{"compound": "tetragonal B2NP", "space_group": "No. 115", "method": "r²SCAN", "lowest zone-center optical phonon frequency (negative if imaginary) [cm-1]": 427.5, "κ_l,avg (300 K) [W/(m K)]": 93.35, "phonon thermal conductivity perpendicular to the c-axis at 300 K [W/(m K)]": 94.35, "lattice thermal conductivity κ_L along c at 300 K [W/(m K)]": 91.36, "direction-averaged lattice contribution to the thermal conductivity at 300 K with every element isotopically pure [W/(m K)]": 99.00}
{"compound": "Sr6SeTe5", "space_group": "C2/m", "method": "r²SCAN", "lowest zone-center optical phonon frequency (negative if imaginary) [cm-1]": 66.15, "κ_l,avg (300 K) [W/(m K)]": 5.290, "direction-averaged lattice contribution to the thermal conductivity at 300 K with every element isotopically pure [W/(m K)]": 5.397}
{"compound": "tetragonal MgHg3O4", "space_group": "No. 139", "method": "MACE-MPA-0 (machine-learned potential)", "lowest zone-center optical phonon frequency (negative if imaginary) [cm-1]": 43.89}
{"compound": "rhombohedral CdSiF6", "space_group": "No. 148", "system": "same cell size and shape as HgSiF6", "method": "r²SCAN", "lowest zone-center optical phonon frequency (negative if imaginary) [cm-1]": 118.8, "average high-frequency dielectric constant": 2.101, "directionally averaged long-wavelength refractive index": 1.450, "birefringence Δn (n_e − n_o)": 0.011}
{"compound": "trigonal Co5Pd", "space_group": "No. 164", "system": "pressurized to 15 GPa", "method": "r²SCAN", "lowest zone-center optical phonon frequency (negative if imaginary) [cm-1]": 75.41}
{"compound": "RaSrBr4", "space_group": "R-3m", "system": "+2% biaxial strain in the (0001) plane", "method": "r²SCAN", "lowest zone-center optical phonon frequency (negative if imaginary) [cm-1]": 41.10, "average high-frequency dielectric constant": 3.026, "directionally averaged long-wavelength refractive index": 1.740, "birefringence Δn (n_e − n_o)": -0.002}
{"compound": "rhombohedral Ga6AlP3Sb4", "space_group": "No. 160", "method": "r²SCAN", "lowest zone-center optical phonon frequency (negative if imaginary) [cm-1]": 31.06, "κ_l,avg (300 K) [W/(m K)]": 17.21, "phonon thermal conductivity perpendicular to the c-axis at 300 K [W/(m K)]": 19.65, "lattice thermal conductivity κ_L along c at 300 K [W/(m K)]": 12.32, "direction-averaged lattice contribution to the thermal conductivity at 300 K with every element isotopically pure [W/(m K)]": 17.54}
{"compound": "rhombohedral CdScS2", "space_group": "No. 166", "system": "same cell size and shape as MgScS2", "method": "GGA-PBEsol", "lowest zone-center optical phonon frequency (negative if imaginary) [cm-1]": 127.7}
{"compound": "rhombohedral Cd4Zn3S6Se", "space_group": "No. 160", "system": "pressurized to 2 GPa", "method": "r²SCAN", "lowest zone-center optical phonon frequency (negative if imaginary) [cm-1]": 22.67}
{"compound": "monoclinic GaAlS2Se", "space_group": "No. 8", "system": "(100) plane strained biaxially by +1%, remaining dimensions unchanged", "method": "GGA-PBEsol", "lowest zone-center optical phonon frequency (negative if imaginary) [cm-1]": 83.67, "average high-frequency dielectric constant": 6.032, "directionally averaged long-wavelength refractive index": 2.456}
{"compound": "trigonal Sr3Ti2PbO9", "space_group": "No. 164", "method": "r²SCAN", "lowest zone-center optical phonon frequency (negative if imaginary) [cm-1]": -87.43, "average high-frequency dielectric constant": 5.158, "directionally averaged long-wavelength refractive index": 2.271, "birefringence Δn (n_e − n_o)": -0.008}
{"compound": "tetragonal LaVO4 (lanthanum vanadate)", "space_group": "No. 125", "system": "pressurized to 1.5 GPa", "method": "r²SCAN", "lowest zone-center optical phonon frequency (negative if imaginary) [cm-1]": 91.95, "average high-frequency dielectric constant": 4.633, "directionally averaged long-wavelength refractive index": 2.152, "birefringence Δn (n_e − n_o)": 0.094}
{"compound": "monoclinic Sc2InYN4", "space_group": "No. 10", "method": "PET-OMat-S (machine-learned potential)", "lowest zone-center optical phonon frequency (negative if imaginary) [cm-1]": 111.1, "κ_l,avg (300 K) [W/(m K)]": 7.535, "direction-averaged lattice contribution to the thermal conductivity at 300 K with every element isotopically pure [W/(m K)]": 7.538}
{"compound": "rhombohedral W2TiSi2C5", "space_group": "No. 160", "system": "+3% strain along [0001], no Poisson relaxation", "method": "PET-MAD-S 1.6 (machine-learned potential)", "lowest zone-center optical phonon frequency (negative if imaginary) [cm-1]": 58.35}
{"compound": "trigonal NbTi3Sb2P2", "space_group": "No. 156", "system": "+3% strain along [0001], no Poisson relaxation", "method": "PET-OMat-S (machine-learned potential)", "lowest zone-center optical phonon frequency (negative if imaginary) [cm-1]": 85.47}
{"compound": "SnClBr3", "space_group": "Cc", "method": "r2SCAN+D3(BJ)", "lowest zone-center optical phonon frequency (negative if imaginary) [cm-1]": 33.40}
{"compound": "rhombohedral KIrS2", "space_group": "No. 160", "system": "+3% strain along [0001], no Poisson relaxation", "method": "LDA", "lowest zone-center optical phonon frequency (negative if imaginary) [cm-1]": 106.9}
{"compound": "cubic ZnCu3", "space_group": "No. 225", "method": "HSE06", "lowest zone-center optical phonon frequency (negative if imaginary) [cm-1]": 149.3}
{"compound": "ZrTi3S8", "space_group": "R-3m", "system": "at 1.5 GPa", "method": "PET-OMat-S (machine-learned potential)", "lowest zone-center optical phonon frequency (negative if imaginary) [cm-1]": -78.86}
{"compound": "cubic Be4Te3O", "space_group": "No. 215", "method": "LDA", "lowest zone-center optical phonon frequency (negative if imaginary) [cm-1]": 98.25}
{"compound": "hexagonal RuGeSi", "space_group": "No. 189", "method": "PET-OMat-S (machine-learned potential)", "lowest zone-center optical phonon frequency (negative if imaginary) [cm-1]": 66.80}
{"compound": "tetragonal Zr2HfIn3", "space_group": "No. 123", "method": "GGA-PBEsol", "lowest zone-center optical phonon frequency (negative if imaginary) [cm-1]": 67.89, "phonon contribution to the basal-plane electrical resistivity at 300 K [uOhm cm]": 12.19, "c-axis electron-phonon resistivity at 300 K [uOhm cm]": 34.98, "λ_e-ph": 0.339, "300 K electron mean free path [nm]": 8.098}
{"compound": "tetragonal YPd5Ge", "space_group": "No. 123", "method": "GGA-PBEsol", "lowest zone-center optical phonon frequency (negative if imaginary) [cm-1]": 99.27, "phonon contribution to the basal-plane electrical resistivity at 300 K [uOhm cm]": 5.913, "c-axis electron-phonon resistivity at 300 K [uOhm cm]": 6.680, "λ_e-ph": 0.075, "300 K electron mean free path [nm]": 46.26}
{"compound": "tetragonal Cs2AgI", "space_group": "No. 123", "method": "r²SCAN", "lowest zone-center optical phonon frequency (negative if imaginary) [cm-1]": 38.29}
{"compound": "rhombohedral SnGe6C", "space_group": "No. 160", "method": "GGA-PBEsol", "lowest zone-center optical phonon frequency (negative if imaginary) [cm-1]": 48.25}
{"compound": "tetragonal NaCu2VSe4", "space_group": "No. 111", "method": "r²SCAN", "lowest zone-center optical phonon frequency (negative if imaginary) [cm-1]": 59.38}
{"compound": "CsAgAsCl6", "space_group": "C2", "system": "-0.5% uniaxial strain along [001]", "method": "r²SCAN", "lowest zone-center optical phonon frequency (negative if imaginary) [cm-1]": 22.71}
{"compound": "hexagonal YAuGa", "space_group": "No. 186", "system": "same cell size and shape as YAuSi", "method": "MACE-MPA-0 (machine-learned potential)", "lowest zone-center optical phonon frequency (negative if imaginary) [cm-1]": 62.33}
{"compound": "orthorhombic Hf2TaNbGe2", "space_group": "No. 71", "system": "+1.5% [001]/[010] shear strain", "method": "PET-OMAD-S (machine-learned potential)", "lowest zone-center optical phonon frequency (negative if imaginary) [cm-1]": 85.17}
{"compound": "tetragonal Zr2Al", "space_group": "No. 140", "system": "+4.5% strain along [100], no Poisson relaxation", "method": "EAM (force field)", "lowest zone-center optical phonon frequency (negative if imaginary) [cm-1]": 53.72}
{"compound": "orthorhombic ZrTa2C", "space_group": "No. 65", "method": "r²SCAN", "lowest zone-center optical phonon frequency (negative if imaginary) [cm-1]": 110.8}
{"compound": "hexagonal TiO (titanium monoxide)", "space_group": "No. 187", "method": "GFN1-xTB (tight binding)", "lowest zone-center optical phonon frequency (negative if imaginary) [cm-1]": 152.0}